Simulation summary

compound  case  method  remark  negative of the energy of occupied level 1 relative to vacuum, counted from the highest, degenerate levels grouped [eV]  negative of the energy of occupied level 2 relative to vacuum, counted from the highest, degenerate levels grouped [eV]  negative of the energy of occupied level 3 relative to vacuum, counted from the highest, degenerate levels grouped [eV]  negative of the energy of occupied level 4 relative to vacuum, counted from the highest, degenerate levels grouped [eV]  negative of the energy of occupied level 5 relative to vacuum, counted from the highest, degenerate levels grouped [eV]  negative of the energy of occupied level 6 relative to vacuum, counted from the highest, degenerate levels grouped [eV]
gaseous LaCp2(SH)  name: bis(cyclopentadienyl)(sulfanyl)lanthanum  G0W0@ωB97X-D3(BJ)//ωB97X-D3(BJ)  not checked against measurements  8.5  8.7  8.8  9.1  9.3  12.4